PdNb2Te4Se2 in Cm was studied in HISS, where its calculated bandgap energy equals 0.00 eV. Within DFT (PBEsol), neutral Va_Sn in TaSn2 in P3112 (calculated in a cell of 27 atoms) is found to have a density of electronic states g(E) within roughly 0.4 eV on either side of the Fermi level of 0.430 states/eV per atom.